Simulation summary

Q: What does GGA-PBE give for Nb$_{2}$CN (Imm2, orthorhombic)?
A: The longest distance from C to its first shell of neighbours is 2.271 Å.

Q: What does GGA-PBE give for SnSi$_{5}$C$_{2}$Ge$_{4}$ (Cm, monoclinic) (+2.4% uniaxial strain along [100])?
A: The longest distance from C to its first shell of neighbours is 2.277 Å and the mean transverse strain is -0.603 %.